Calculated properties

crystal & method & remark & result \\
\hline
elementary step CH$_3$C(O)$_2$N* + * → CH$_3$C(O)O* + N* on Cu(111) & harmonic transition-state theory on optB88-vdW//rev-vdW-DF2 & the same calculation in rev-vdW-DF2 missed its lab check on barriers & log10 of the rate constant of the forward reaction in s⁻¹ at 200 °C 10.5; log10 of the rate constant of the forward reaction in s⁻¹ at 300 °C 11.0; log10 of the rate constant of the forward reaction in s⁻¹ at 400 °C 11.4; log₁₀(k_−1/s⁻¹), reverse step, per site with θ = 1 for each reacting adsorbate, T = 300 °C 1.7 \\
the reaction (Cp)* → cyclo[CCHCHCHCH]* + H* on Ru(0001) & harmonic transition-state theory on RPBE//rev-vdW-DF2 & - & log10 of the rate constant of the forward reaction in s⁻¹ at 200 °C 4.3; log10 of the rate constant of the forward reaction in s⁻¹ at 300 °C 5.9; log10 of the rate constant of the forward reaction in s⁻¹ at 400 °C 7.0; log₁₀(k_−1/s⁻¹), reverse step, per site with θ = 1 for each reacting adsorbate, T = 300 °C 8.6 \\
surface reaction MoH$_2$(ads) + H(ads) → MoH(ads) + H$_2$(ads) on Mo(111) & harmonic transition-state theory on optB88-vdW//rev-vdW-DF2 & the same calculation in rev-vdW-DF2 missed its lab check on barriers & base-10 logarithm of the per-site forward rate constant in s⁻¹ at 200 °C and unit coverages 2.3; base-10 logarithm of the per-site forward rate constant in s⁻¹ at 300 °C and unit coverages 4.4; base-10 logarithm of the per-site forward rate constant in s⁻¹ at 400 °C and unit coverages 5.9 \\
*Mo(NH)I$_2$ → *Mo(HI)NI on β-Mo$_2$N(001) (Mo/N termination) & harmonic transition-state theory on RPBE//rev-vdW-DF2 & the program warned about an electronic state; only an estimate, as no saddle converged; a reactant or product has no intact minimum & log10 of the rate constant of the forward reaction in s⁻¹ at 200 °C -12.3; log10 of the rate constant of the forward reaction in s⁻¹ at 300 °C -7.8; log10 of the rate constant of the forward reaction in s⁻¹ at 400 °C -4.6 \\
elementary step CFC(O)O* + * → CC(O)O* + F* on Rh(211) & harmonic transition-state theory on rev-vdW-DF2 & this method missed its lab check on barriers & log10 of the rate constant of the forward reaction in s⁻¹ at 200 °C 7.4; log10 of the rate constant of the forward reaction in s⁻¹ at 300 °C 8.5; log10 of the rate constant of the forward reaction in s⁻¹ at 400 °C 9.2; log₁₀(k_−1/s⁻¹), reverse step, per site with θ = 1 for each reacting adsorbate, T = 300 °C -1.8 \\
CH$_4$* dissociation to CH$_3$* + H* over Si-terminated TiSi(210) (lattice constants b < c < a) & harmonic transition-state theory on RPBE//rev-vdW-DF2 & the reactant is unbound in this method, so this means little & log10 of the rate constant of the forward reaction in s⁻¹ at 200 °C -0.2; log10 of the rate constant of the forward reaction in s⁻¹ at 300 °C 1.9; log10 of the rate constant of the forward reaction in s⁻¹ at 400 °C 3.4 \\
CCF(ads) → CF(ads) + C(ads) on Ir(111) & harmonic transition-state theory on rev-vdW-DF2 & this method missed its lab check on barriers; the saddle has no imaginary mode on a rigid slab; DFT didn't follow the whole path & log10 of the rate constant of the forward reaction in s⁻¹ at 200 °C 7.7; log10 of the rate constant of the forward reaction in s⁻¹ at 300 °C 8.6; log10 of the rate constant of the forward reaction in s⁻¹ at 400 °C 9.2; log₁₀(k_−1/s⁻¹), reverse step, per site with θ = 1 for each reacting adsorbate, T = 300 °C -0.4 \\
the reaction AlH(CH3)2F* → AlH(CH3)2* + F* on Al-terminated Al3Ti(110) & harmonic transition-state theory on RPBE//rev-vdW-DF2 & - & log10 of the rate constant of the forward reaction in s⁻¹ at 200 °C 4.8; log10 of the rate constant of the forward reaction in s⁻¹ at 300 °C 6.1; log10 of the rate constant of the forward reaction in s⁻¹ at 400 °C 7.0; log₁₀(k_−1/s⁻¹), reverse step, per site with θ = 1 for each reacting adsorbate, T = 300 °C 11.4 \\
decomposition of chemisorbed or physisorbed AlBrCl$_2$ to surface-bound AlBrCl and Cl on Al/Sc-terminated Al$_3$Sc(111) & harmonic transition-state theory on RPBE//rev-vdW-DF2 & - & log10 of the rate constant of the forward reaction in s⁻¹ at 200 °C 10.3; log10 of the rate constant of the forward reaction in s⁻¹ at 300 °C 10.7; log10 of the rate constant of the forward reaction in s⁻¹ at 400 °C 11.0; log₁₀(k_−1/s⁻¹), reverse step, per site with θ = 1 for each reacting adsorbate, T = 300 °C 9.4; log10 γ at 300 °C, γ = reaction probability per gas-surface collision 0.0 \\
reaction MoOCl4* + Si* → MoOCl3* + SiCl* on Mo/Si-terminated tetragonal MoSi2(110) & harmonic transition-state theory on r²SCAN+rVV10//rev-vdW-DF2 & the same calculation in rev-vdW-DF2 missed its lab check on barriers; the barrier may be too low, as DFT didn't follow the whole path & base-10 logarithm of the per-site forward rate constant in s⁻¹ at 200 °C and unit coverages 2.9; base-10 logarithm of the per-site forward rate constant in s⁻¹ at 300 °C and unit coverages 4.6; base-10 logarithm of the per-site forward rate constant in s⁻¹ at 400 °C and unit coverages 5.7; log₁₀(k_−1/s⁻¹), reverse step, per site with θ = 1 for each reacting adsorbate, T = 300 °C 0.3 \\
the reaction NH2NH* → NHNH* + H* on Hf/N-terminated HfN(100) & harmonic transition-state theory on RPBE//rev-vdW-DF2 & the program warned about an electronic state & log10 of the rate constant of the forward reaction in s⁻¹ at 200 °C 2.8; log10 of the rate constant of the forward reaction in s⁻¹ at 300 °C 4.5; log10 of the rate constant of the forward reaction in s⁻¹ at 400 °C 5.7; log₁₀(k_−1/s⁻¹), reverse step, per site with θ = 1 for each reacting adsorbate, T = 300 °C -0.2 \\
surface reaction CN(a) → C(a) + N(a) on the Ni(111) facet & harmonic transition-state theory on rev-vdW-DF2 & this method missed its lab check on barriers & log10 of the rate constant of the forward reaction in s⁻¹ at 200 °C -6.9; log10 of the rate constant of the forward reaction in s⁻¹ at 300 °C -3.5; log10 of the rate constant of the forward reaction in s⁻¹ at 400 °C -1.1; log₁₀(k_−1/s⁻¹), reverse step, per site with θ = 1 for each reacting adsorbate, T = 300 °C 1.0 \\
the reaction AlH3* + NiCl2* → AlH3Cl* + NiCl* on Al/Ni-terminated NiAl(110) & harmonic transition-state theory on r²SCAN+rVV10//rev-vdW-DF2 & the same calculation in rev-vdW-DF2 missed its lab check on barriers; the saddle has no imaginary mode on a rigid slab; close to its periodic image, so may depend on the cell's size; the saddle is only one stage's, and another may be higher; DFT didn't follow the whole path & base-10 logarithm of the per-site forward rate constant in s⁻¹ at 200 °C and unit coverages 12.2; base-10 logarithm of the per-site forward rate constant in s⁻¹ at 300 °C and unit coverages 12.4; base-10 logarithm of the per-site forward rate constant in s⁻¹ at 400 °C and unit coverages 12.6; log₁₀(k_−1/s⁻¹), reverse step, per site with θ = 1 for each reacting adsorbate, T = 300 °C 7.9 \\
reaction Ti(N(CH3)2)2Cl* → Ti(N(CH3)2)2* + Cl* on Si-terminated C49-TiSi2(021) (axes a < c < b) & harmonic transition-state theory on rev-vdW-DF2 & this method missed its lab check on barriers & log10 of the rate constant of the forward reaction in s⁻¹ at 200 °C 8.1; log10 of the rate constant of the forward reaction in s⁻¹ at 300 °C 9.1; log10 of the rate constant of the forward reaction in s⁻¹ at 400 °C 9.9; log₁₀(k_−1/s⁻¹), reverse step, per site with θ = 1 for each reacting adsorbate, T = 300 °C 7.7 \\
CH$_3$CH(CH$_3$)NCHCHNC(CH$_2$)CH$_3$* -> CH$_3$CH(CH$_3$)NCHCNC(CH$_2$)CH$_3$* + H* on δ-Ni$_2$Si(100) with Ni termination, in the b < a < c setting & harmonic transition-state theory on rev-vdW-DF2 & this method missed its lab check on barriers & log10 of the rate constant of the forward reaction in s⁻¹ at 200 °C 6.7; log10 of the rate constant of the forward reaction in s⁻¹ at 300 °C 8.1; log10 of the rate constant of the forward reaction in s⁻¹ at 400 °C 9.1; log₁₀(k_−1/s⁻¹), reverse step, per site with θ = 1 for each reacting adsorbate, T = 300 °C 7.7; log10 γ at 300 °C, γ = reaction probability per gas-surface collision 0.0 \\
conversion of adsorbed CoCl$_2$ and adsorbed hydrogen into adsorbed CoCl and adsorbed HCl on Co/Si-terminated CoSi$_2$(110) & harmonic transition-state theory on RPBE//rev-vdW-DF2 & - & base-10 logarithm of the per-site forward rate constant in s⁻¹ at 200 °C and unit coverages 1.9; base-10 logarithm of the per-site forward rate constant in s⁻¹ at 300 °C and unit coverages 4.3; base-10 logarithm of the per-site forward rate constant in s⁻¹ at 400 °C and unit coverages 6.0; log₁₀(k_−1/s⁻¹), reverse step, per site with θ = 1 for each reacting adsorbate, T = 300 °C 3.7 \\